DFT results

borophosphosilicate glass with three B and two P to 14 Si (modelled as Si28B6P4O75), one Kr atom, at one cell's bottleneck, in a ring of 7 Si, 1 B, 3 P and 11 O atoms, centred 2.3 Å from the nearest atom of the undisturbed glass, closest contact Kr to O 2.76 Å | r2SCAN+rVV10 (remark: not checked against measurements; the glass is a bond-switching model) | E_TS − E_gas for permeation (TS: highest point of the easiest path through the glass, gas: free-gas reference state) 1.03 eV | diffusion activation energy E_D (maximum along the most favourable pathway through the glass, measured from the most stable site) 1.28 eV | ZPE correction to the permeation barrier 0.02 eV